Calculated properties

Task: estimate the LAK with a full core hole on r2SCAN geometries result for an O atom (neighbours Zn at 1.89 Å (which has 4 O), Zn at 2.03 Å (4 O), Zn at 2.04 Å (3 O), In at 2.45 Å (6 O); 2.59 Å from the defect) at an O vacancy (charge 0; the missing O was bonded to 1 In and 3 Zn; nearest metals Zn at 1.6 Å, Zn at 1.8 Å, In at 1.9 Å, Zn at 2.5 Å and Ga at 3.3 Å) in amorphous InGaZnO4 (1 eV broadening, energy scale calibrated to ZnO's measured peak) (remark: such values missed their lab check; a learned potential made the glass).
Answer: onset energy of the oxygen K-edge NEXAFS spectrum at the 0.25 Mb level 531.29 eV, spectral centroid Ec of the oxygen K-edge absorption in the range 528 to 548 eV 538.32 eV, X-ray absorption peak energy Ep (O K edge, 1st of 2 peaks) 533.0 eV and energy position of oxygen K-edge XANES peak 2 of 2 537.1 eV